| Compound | Space group | Functional | Result |
|---|---|---|---|
| MgSc2I6 | C2/m | r2SCAN+rVV10 shifted to the HSE06 gap | calculated energy difference ΔE (absorption onset minus band gap) 0.03 eV; direct absorption onset at α = 10 μm⁻¹ 0.53 eV; direct absorption coefficient at 589 nm 19 per μm; theoretical maximum power conversion efficiency of a 0.5 μm thick solar cell from direct absorption 10.8 % |
| C11H20Cl3NO3 | P2_1, #4 | HSE06 | calculated electronic band gap 5.8 eV |
| BaCa4Rh2 | Ima2, #46 | r2SCAN | barium 5p occupation number per atom 6.0; E_F-referenced center of mass of the occupied Ba 5p partial DOS -14.05 eV; rhodium 4d occupation number per atom 9.1; E_F-referenced center of mass of the occupied Rh 4d partial DOS -1.73 eV |
| Ba2RhIn2 | C2/m, #12 | r2SCAN | optical absorption per unit volume of a small spherical particle in water between 400 and 700 nm 25 μm²/μm³; optical absorption per unit volume of a small spherical particle in water between 700 and 1350 nm 6.9 μm²/μm³ |
| double perovskite Sr2YIrO6 | Fm-3m, #225 | HSE06 | calculated E_g (direct) 1.29 eV |
| BaPb5Te6 | C2/m, #12 | r2SCAN+rVV10 | mean net atomic charge of Ba from Bader analysis 1.37 e; mean net atomic charge of Pb from Bader analysis 0.78 e; mean net atomic charge of Te from Bader analysis -0.88 e |
| Ag3MgF6 | P21/c | HSE06 | largest magnitude of the magnetisation integrated over one Ag-centred atomic sphere 0.63 μB |
| Na2Ag2HgCl6 | C2/m, #12 | r2SCAN+rVV10 shifted to the HSE06 gap | long-wavelength refractive index 1.92; ε_∞ 3.70; n at 589 nm 1.99; zero-frequency electronic birefringence Δn(0) 0.054; 589 nm birefringence 0.094; V_d 16 |
| NaTmBr4 | P2/m, #10 | r2SCAN+rVV10 | enthalpy of formation -2.0 eV atom⁻¹ |
| C9H7NO4 | P2_1, #4 | r2SCAN+rVV10 | energy separation ΔE to the next valence band 0.00 eV |
| AgCNH2S2 | I-42d | r2SCAN | shear modulus G 15.3 GPa; modulus of elasticity 40.0 GPa; Poisson's ratio 0.31; calculated density 3.40 g/cm3; bulk modulus of elasticity 33.0 GPa; universal anisotropy 1.0 |
| C8H10Cl2O4Pb2 | P21/c | r2SCAN+rVV10 | lead electric field gradient (V_zz) 11.1 ×10²¹ V/m²; lead electric field gradient (EFG) asymmetry parameter 0.45; chlorine electric field gradient (V_zz) -3.61 ×10²¹ V/m²; chlorine electric field gradient (EFG) asymmetry parameter 0.37; magnitude of C_Q(Cl) 7.13 MHz; highest pure quadrupole resonance frequency of chlorine 3.65 MHz |